ωB97M-V//ωB97X-D3(BJ) gives the gas-phase dissociation AlMe2I⁻ → AlMeI⁻ + CH3 (remark: not checked against measurements) a dissociation energy D_0 of 2.18 eV.